First-principles data

Within DFT-PBEsol, V2B in I4/mcm is found to have an incompressibility of 258 GPa.

Within DFT-r2SCAN, Y$_{2}$SSe$_{2}$ in Immm, No. 71 is found to have a mass per unit volume of 4.378 g/cc, an average distance from each atom to its closest neighbor of 2.798 Å, a lattice parameter along the a axis of 3.986 Å, a length of lattice vector b of 5.672 Å, a lattice parameter c of 12.34 Å and a ⟨d$_{NN}$⟩ (Y site, 6-fold coordination) of 2.820 Å.